Calculated properties

HSE06-D3(BJ)//r2SCAN+rVV10 with a CCSD(T) cluster correction gives the reaction N-H* + SiH3(NiPr2) → N-SiH3* + HNiPr2 (first ligand exchange) on α-cristobalite SiO2(101) slab with 4.9 surface NH2 sites per nm² (1.63 nm² cell) (remark: not checked against measurements; the surface is metastable, as it has a lower form) an E(pre-reaction complex) − E(surface) − E(gas-phase reactant) of -0.69 eV, an E(separated products) − E(separated reactants) of -0.42 eV, a net energy change for adsorption plus surface reaction, starting from separated reactants and excluding product desorption of -0.66 eV and a desorption energy of the gas-phase product of 0.24 eV. RPBE//r2SCAN+rVV10 gives the etch step (*Ge)2SiF2 + HF(g) → (*Ge)SiF3 + *GeH (HF breaking the Si-Ge back bond; once the site has reacted with 1 F2; Ge in place of two of the site's Si neighbours) on silicon (100)-(2×1) with a single fluorine on each dimer atom (1.18 nm² cell) (remark: not checked against measurements) an E_ads of the reactant prior to reaction (more negative = stronger binding) of 0.07 eV and a ΔE_rxn (separated reactants → product) of -0.61 eV. r2SCAN+rVV10 gives the reaction SiH2Cl2(g) → SiH2Cl* + Cl* (dissociative adsorption; SiH2Cl goes to the C atom and Cl to the Si atom) at the two atoms of one dimer (bare Si and bare C) on otherwise H-terminated Si(001)-(2×1) (2.36 nm² cell) (remark: not checked against measurements) an adsorption energy before reaction, E(adsorbed) − E(separated) of -0.40 eV and a reaction energy ΔE, separated reactants → product of -2.29 eV. RPBE//r2SCAN+rVV10 gives the reaction SiH2Cl2(g) → SiHCl2* + H* (dissociative adsorption) at the two atoms of one dimer (bare Ge and bare Ge) on clean 2×1 surface of pseudomorphic Si0.5Ge0.5(001) with the Si in-plane lattice parameter (in-plane strain −2.0%) (2.36 nm² cell) (remark: not checked against measurements; one random arrangement of the alloy) an adsorption energy before reaction, E(adsorbed) − E(separated) of 0.14 eV and a reaction energy ΔE, separated reactants → product of -0.76 eV.